DFT results

1. adsorbate-free Rh(111), surface Rh atom (bonded to 9 Rh, and to Cl and Al of the adsorbate; 0.1 Å above the adsorbate-free surface's top heavy atom; one of 2 alike) beside intact adsorbed AlCl3, coverage 1.01 × 10¹⁴ cm⁻²: r²SCAN+rVV10 (remark: at best metastable, as a reacted form is lower) min. Rh-Rh bond distance 2.66 angstrom, length of the longest rhodium–rhodium bond 2.76 angstrom, rhodium–chlorine bond distance to the adsorbate 2.43 angstrom, rhodium–aluminum bond distance to the adsorbate 2.78 angstrom